{"formula": "gaseous GaF(OH)2⁺", "case": "doublet, cation of: fluorodihydroxogallium", "xc": "ωB97X-D3(BJ)", "lowest Hirshfeld spin population on one hydroxo ligand": 0.00, "highest Hirshfeld spin population on one hydroxo ligand": 0.97}